Q: What does rev-vdW-DF2 give for MoSeTe (space group P63mc)?
A: The bulk modulus K is 46 GPa.